{"formula": "Mg8Au3Sn2", "sg": "Cmmm", "case": "(010) surface, 20.5 Å film", "xc": "mBEEF", "remark": "doubtful: it includes the strain energy of another functional's geometry", "surface energy per unit area [J m⁻²]": 0.82}
{"formula": "La2PdZn", "sg": "P21/m", "case": "(110) surface, 10.6 Å film", "xc": "r²SCAN", "surface energy per unit area [J m⁻²]": 1.06}
{"formula": "WYO4", "sg": "#15", "case": "(010) face, d_slab = 10.9 Å", "xc": "HSE06", "remark": "doubtful: it includes the strain energy of another functional's geometry", "surface energy per unit area [J m⁻²]": 0.58}
{"formula": "ruthenium", "sg": "#166", "case": "(11-20) face, d_slab = 6.7 Å", "xc": "LDA", "remark": "doubtful: it includes the strain energy of another functional's geometry", "surface energy per unit area [J m⁻²]": 3.79}
{"formula": "Hf4GaAsN2", "sg": "P-6m2", "case": "(11-20) surface, 6.6 Å film", "xc": "r²SCAN+SOC", "remark": "doubtful: it includes the strain energy of another functional's geometry", "surface energy per unit area [J m⁻²]": 1.79}
{"formula": "Mo6TaTi2", "sg": "#12", "case": "(010) face, d_slab = 19.8 Å", "xc": "PBEsol", "surface energy per unit area [J m⁻²]": 2.98}
{"formula": "Ti3CN2", "sg": "#63", "case": "(010) face, d_slab = 12.7 Å", "xc": "LDA", "remark": "doubtful: it includes the strain energy of another functional's geometry", "surface energy per unit area [J m⁻²]": 1.98}
{"formula": "vanadium(III) oxyfluoride", "sg": "#92", "case": "(001) face, d_slab = 4.6 Å", "xc": "PBEsol", "surface energy per unit area [J m⁻²]": 1.47}
{"formula": "BiAgMg", "sg": "#129", "case": "(001) face, d_slab = 20.6 Å", "xc": "r²SCAN", "surface energy per unit area [J m⁻²]": 0.30}
{"formula": "InIr4Sc5", "sg": "#123", "case": "(101) face, d_slab = 9.2 Å", "xc": "r²SCAN", "surface energy per unit area [J m⁻²]": 2.05}
{"formula": "Co", "sg": "P6/mmm", "case": "(0001) surface, 8.8 Å film", "xc": "PET-OMat-S (machine-learned potential)", "surface energy per unit area [J m⁻²]": 2.70, "measured": "Co (Fm-3m): mean surface energy = 1.95 J/m² (solid-vapour, near melting point)"}
{"formula": "Ba2Ir3O8", "sg": "C2/m", "case": "(110) surface, 16.7 Å film", "xc": "LDA", "remark": "doubtful: it includes the strain energy of another functional's geometry", "surface energy per unit area [J m⁻²]": 1.08}
{"formula": "Ag2Pd3Y3", "sg": "#193", "case": "(10-11) face, d_slab = 8.8 Å", "xc": "PBEsol", "surface energy per unit area [J m⁻²]": 1.35}
{"formula": "GaInAg2Se2Te2", "sg": "#5", "case": "(100) face, d_slab = 9.3 Å", "xc": "r²SCAN", "remark": "doubtful: the cells may differ in a second way, such as a distortion that only some of them made, so their differences needn't come from the stated change", "surface energy per unit area [J m⁻²]": 0.44}
{"formula": "Al4PtIr3", "sg": "#123", "case": "(110) face, d_slab = 4.1 Å", "xc": "PBEsol", "surface energy per unit area [J m⁻²]": 2.37}
{"formula": "AlCoTa4", "sg": "#124", "case": "(101) face, d_slab = 7.8 Å", "xc": "PBEsol", "surface energy per unit area [J m⁻²]": 2.84}
{"formula": "1T-palladium diselenide", "case": "(11-20) face, d_slab = 9.4 Å", "xc": "r²SCAN+rVV10", "remark": "doubtful: it includes the strain energy of another functional's geometry", "surface energy per unit area [J m⁻²]": 0.87}
{"formula": "Ru3Nb", "sg": "#194", "case": "(0001) face, d_slab = 4.3 Å", "xc": "r²SCAN", "surface energy per unit area [J m⁻²]": 2.33}
{"formula": "Sn3SeTe2", "sg": "P-3m1", "case": "(11-20) surface, 8.7 Å film", "xc": "PBEsol", "surface energy per unit area [J m⁻²]": 0.33}
{"formula": "YGaF6", "sg": "Fm-3m", "case": "(001) surface, 8.1 Å film", "xc": "SevenNet-l3i5 (machine-learned potential)", "surface energy per unit area [J m⁻²]": 0.60}
{"formula": "ZnMg2O3", "sg": "#129", "case": "(100) face, d_slab = 9.0 Å", "xc": "PBEsol+D3(BJ)", "remark": "doubtful: it includes the strain energy of another functional's geometry", "surface energy per unit area [J m⁻²]": 2.82}
{"formula": "Ir2LaMgGe2", "sg": "#164", "case": "(10-10) face, d_slab = 11.2 Å", "xc": "PBEsol", "surface energy per unit area [J m⁻²]": 1.69}
{"formula": "IrSi", "sg": "P21/c", "case": "(010) surface, 11.4 Å film", "xc": "BEEF-vdW", "remark": "doubtful: it includes the strain energy of another functional's geometry", "surface energy per unit area [J m⁻²]": 2.08}
{"formula": "Cd2MgSe3", "sg": "#164", "case": "(10-10) face, d_slab = 10.3 Å", "xc": "N12-SX", "remark": "doubtful: it includes the strain energy of another functional's geometry", "surface energy per unit area [J m⁻²]": 0.59}
{"formula": "IrMn3", "sg": "#221", "case": "(111) face, d_slab = 6.2 Å", "xc": "r²SCAN", "remark": "doubtful", "surface energy per unit area [J m⁻²]": 1.55}
{"formula": "NbTaV2O8", "sg": "#71", "case": "(010) face, d_slab = 9.8 Å", "xc": "SCAN+rVV10", "remark": "doubtful: it includes the strain energy of another functional's geometry", "surface energy per unit area [J m⁻²]": 1.28}
{"formula": "InHgCuTe3", "sg": "#8", "case": "(010) face, d_slab = 6.7 Å", "xc": "r²SCAN+D3(BJ)-ATM+SOC", "remark": "doubtful: it includes the strain energy of another functional's geometry", "surface energy per unit area [J m⁻²]": 0.38}
{"formula": "NiYb2BaO5", "sg": "#71", "case": "(100) face, d_slab = 3.7 Å", "xc": "PBEsol+SOC", "surface energy per unit area [J m⁻²]": 1.10}
{"formula": "Co3TaTi2", "sg": "#123", "case": "(101) face, d_slab = 5.5 Å", "xc": "HSE06", "remark": "doubtful: it includes the strain energy of another functional's geometry", "surface energy per unit area [J m⁻²]": 2.55}
{"formula": "calcium hafnate", "sg": "#148", "case": "(0001) face, d_slab = 10.1 Å", "xc": "LDA", "remark": "doubtful: it includes the strain energy of another functional's geometry", "surface energy per unit area [J m⁻²]": 1.01}
{"formula": "PdRuZr2", "sg": "#123", "case": "(110) face, d_slab = 9.1 Å", "xc": "PBEsol", "surface energy per unit area [J m⁻²]": 1.72}
{"formula": "In2Au4Sb", "sg": "#166", "case": "(10-11) face, d_slab = 9.3 Å", "xc": "OFR2", "remark": "doubtful: it includes the strain energy of another functional's geometry", "surface energy per unit area [J m⁻²]": 0.53}